{"formula": "ligand-exchange pathway from Ga(C2H5)(CH3)2 + Al(CH3)3 to Ga(CH3)3 + Al(C2H5)(CH3)2 in the gas phase", "xc": "collision-limit rate theory on ωB97M-V//ωB97X-D3(BJ)", "remark": "not checked against measurements; no saddle was found, and the real rate may be far lower", "decadic logarithm of an upper limit on the probability that a collision results in reaction at 100 °C in the high-pressure limit": -0.6, "decadic logarithm of an upper limit on the probability that a collision results in reaction at 200 °C in the high-pressure limit": -0.5, "decadic logarithm of an upper limit on the probability that a collision results in reaction at 300 °C in the high-pressure limit": -0.5, "decadic logarithm of an upper limit on the probability that a collision results in reaction at 400 °C in the high-pressure limit": -0.5}
{"formula": "clean a-Al2O3 slab", "case": "C atom (bonded to 3 H and Si; one of 3 alike) of intact adsorbed SiMe3(NMe2), coverage 0.90 per nm²", "xc": "r2SCAN ΔSCF on r2SCAN+rVV10 geometries", "remark": "its lab check passed, but had no case like this; one small patch, and a learned potential made the glass; at best metastable, as a reacted form is lower", "C 1s binding energy (referenced to the vacuum level of the adsorbate-free surface, calibrated to one measured line) [eV]": 290.27}
{"formula": "MgO", "sg": "Fm-3m", "case": "Re on Mg's site, charge +2, 3 unpaired electrons", "xc": "DFT-HSE06", "shortest Re–O distance around Re (×6) [angstrom]": 2.04, "longitudinal force constant ΦL(Re–O) for the 6 O atoms nearest to Re [eV/Å²]": 10.2}
{"formula": "InAl3P4", "sg": "P-43m", "case": "C on In's site, an ordered alloy", "xc": "DFT-r2SCAN", "number of unpaired spins in charge state +1": 0.0, "number of unpaired spins in charge state 0": 1, "number of unpaired spins in charge state -1": 0.0, "C local moment for q = 0 (PAW sphere) [μ_B]": 0.30}